compound  space group  method  atomic volume [Å³/atom]
HfTeSe  C2/m  r2SCAN+rVV10  28.3